DFT results

- Rb2(N3)Br (space group I4/mmm): a fit to the RPA's screening (on r²SCAN's bands) inverse screening radius 1.27 Å⁻¹
- orthorhombic perovskite barium zirconium sulfide: DFT (r2SCAN) enthalpy of formation -2.1 eV per atom
- SrBe3O4 (space group P-62c, #190): r²SCAN, of the electrons alone, at long wavelengths RI 1.726, Δn 0.015
- SnGe2Te3 (space group P3m1, #156): evGW0 from PBE Eg^dir (evGW₀) 0.83 eV
- NaInO (space group Cmcm, #63): r²SCAN, for the best-conducting or the mean polarisation lowest plasmon energy ħω_p (highest-conductivity or averaged polarization) 4.02 eV
- Li5Nb5W3O24 (space group R3, #146): DFT (r2SCAN) crystal density 5.68 g/cm3, E_coh 6.20 eV per atom
- CsCdScSe3 (space group Cmcm, #63): DFT (r2SCAN) ion-clamped dielectric constant 5.73
- Cs2HgP4O12 (space group I-4, #82), gap: G0W0: the Bethe-Salpeter equation (on r²SCAN's bands) BSE binding energy of the lowest singlet exciton 1.197 eV, energy of the first non-dark singlet exciton relative to the lowest singlet 0.000 meV, singlet–triplet energy gap ΔEST 758.5 meV
- PtAlGe (space group F-43m, #216): DFT (r2SCAN) αV/3 at 300 K (r2SCAN, full QHA) 9.6 10⁻⁶/K, proportion of the positive part of the thermal expansion coefficient α at 300 K cancelled by phonons with Grüneisen parameter γ < 0, from the r2SCAN functional 1 %
- Ca2Zr2S5 (space group P-3m1, #164), wavelength: 633, thickness: 10: DFT-PBE C* value in CIELAB colour space 18, planar-surface αs 67 %, VLT of a 10 nm film 78 %, hyperbolic window width ΔE 0.65 eV
- KLiZnO2 (space group I-4m2, #119): hybrid DFT (HSE06) theoretical band gap Eg 4.0 eV
- RbScS2 (space group R-3m, #166): r²SCAN+rVV10 with independent particles and HSE06's gap, where absorption reaches 1 per μm (remark: by direct transitions alone, 0.92 eV above the indirect gap) optical absorption edge taken at α = 1 μm⁻¹ 3.69 eV
- ordered LiSr0.75Ca0.25As (space group P63/mmc, #194): a learned potential, harmonic, on a structure that the potential relaxed and DFT didn't lowest Γ-point optical phonon frequency from a machine-learned potential (negative if imaginary) 25 cm⁻¹, maximum phonon frequency at Γ from a machine-learned interatomic potential (no NAC) 441 cm⁻¹, phonon ω_min over cell-doubling q (ML potential, < 0 if imaginary) 49 cm⁻¹, wavenumber of the largest imaginary mode from a machine-learned force field (written as negative, 0 if absent) 0 cm⁻¹, upper limit of the phonon spectrum predicted by an ML potential 446 cm⁻¹, first moment of the normalised phonon DOS from a machine-learned potential 199 cm⁻¹
- Li3Ca4RhN4 (space group Cmmm): DFT (r2SCAN) mean atomic volume 16 Å³/atom
- Sc2Ni2Sn (space group P4/mbm, #127): PBEsol, Reuss's bound at 300 K PBEsol-calculated K_Reuss at 300 K 108.1 GPa
- 2H-NbS2 (space group P63/mmc): r²SCAN+rVV10 enthalpy of formation -1.2 eV per atom [expt.: NbS2 (phase not stated): formation enthalpy -356 kJ/mol, or -1.23 eV/atom (298.15 K)]
- KTi2TaS6 (space group P-31m, #162): r²SCAN+rVV10 enthalpy of formation -1.5 eV per atom
- La2O2(C4O4) (space group C2/m, #12): DFT (r2SCAN) magnetic moment 0.0 μ_B/atom
- RhAsSe (space group P213, #198): DFT (r2SCAN) enthalpy of formation -0.7 eV per atom
- Au2(SO4)3 (space group I41/a): r²SCAN+rVV10 enthalpy of formation -0.9 eV per atom
- ScMoB3 (space group Cmcm, #63): DFT (r2SCAN) r2SCAN product λ⟨ω²⟩ of EPC constant and mean square phonon frequency 597 meV², Allen-Dynes logarithmic average frequency ωln calculated with the r2SCAN functional 30.8 meV
- orthorhombic NaClO4 (space group Cmcm): DFT (r2SCAN) ion-clamped dielectric constant 2.17, min ω_opt(Γ) 35 cm⁻¹, maximum zone-center phonon frequency with LO-TO splitting 1207 cm⁻¹, lowest polar phonon frequency 117 cm⁻¹, zero-frequency birefringence 0.32
- RhBO3 (space group R-3c, #167): hybrid DFT (HSE06) theoretical band gap Eg 3.1 eV
- NiAs-type CoSb (space group P63/mmc): DFT-PBEsol bulk resistivity at room temperature 10 uOhm cm